DFT results

formula, space group, system, functional, remark, result
Pb₄S₃Se, "Pmm2, #25", "neutral Se antisite on the S site (Se_S) (site 1 of 2), 32-atom cell", HISS, -, calculated width of the largest electronic gap close to E_F 1.026 eV; calculated ε(lowest unoccupied) − ε(highest occupied) 1.026 eV
W-Pt compound WPt₅, "Cmmm, #65", "(100)-oriented surface, 5.8 Å film", GGA-PBEsol, -, N(E) within ~0.2 eV of E_F 1.049 states/eV per atom
RbAcIn₂Br₆ (rubidium actinium indium bromide), "R3, #146", "Zn at the In position (Zn_In) (site 1 of 2), 1 in 6", HSE06 hybrid DFT, -, calculated width of the largest electronic gap close to E_F 1.193 eV; calculated ε(lowest unoccupied) − ε(highest occupied) 1.097 eV; net μ_spin per cell 1 μB; largest single-site spin moment (m_max) 0.360 μB
Hf-Zr-Au-Ag compound HfZrAuAg, "P4mm, #99", "(110)-oriented surface, 9.8 Å film", r2SCAN meta-GGA, -, N(E) within ~0.2 eV of E_F 0.657 states/eV per atom
CsVI₃ (cesium vanadium iodide), "P6₃/mmc, #194", "(10-10)-oriented surface, 20.7 Å film", PBEsol+U, not the ground state; doubtful: it includes the strain energy of another functional's geometry, γ_surf 0.07 J/m2
CaNiRuGe2, I-4m2, -, GGA-PBEsol, without LO-TO splitting, maximum zone-center phonon frequency (no LO-TO splitting) 294 cm-1
H₂MgHgO₂F₂, "Pm, #6", -, PBEsol+D3, doubtful: it includes the strain energy of another functional's geometry, ΔH_f -1.79 eV atom⁻¹
Ba₂PoMnO₆, "Fm-3m, #225", -, GGA-PBEsol, not the ground state, ΔH_f -2.10 eV atom⁻¹
Ti-Ru-Al compound Ti₅Ru₆Al, "Immm, #71", -, GGA-PBEsol, -, bulk modulus B 232 GPa
Au-In compound Au₃In, "Pmmn, #59", "(001)-oriented surface, 10.3 Å film", MACE-MPA-0 (machine-learned potential), -, γ_surf 0.41 J/m2
Zr3Ti3Ge2P, P-62m, -, HSE06 hybrid DFT, doubtful: it includes the strain energy of another functional's geometry, ΔH_f -1.05 eV atom⁻¹
Ag-Cu-Al compound Ag₃CuAl₂, -, "film, in (110) orientation,, about 9 Å thick (on the ordered crystal's own axes), with Au for the outermost Ag", HSE06 hybrid DFT, -, WF 4.46 eV